According to PBEsol (partly with r2SCAN force constants) + T-matrix and Boltzmann transport, a Gd_Si center in 4H-silicon carbide [No. 186] (4H phase, silicon k position, q = -1, 1×10²⁶ defects/m³, orientation-averaged, no scattering by free electrons or holes) (remark: the same calculation in r2SCAN missed its lab check on dopants that give free carriers; the defect's scattering is probably a little low; from a small supercell, whose images affect the defect strongly) has a lattice thermal conductivity (LTC) at T = 200 K of 164 W/m-K, a lattice thermal conductivity (LTC) at T = 400 K of 102 W/m-K and a lattice thermal conductivity (LTC) at T = 600 K of 76.6 W/m-K.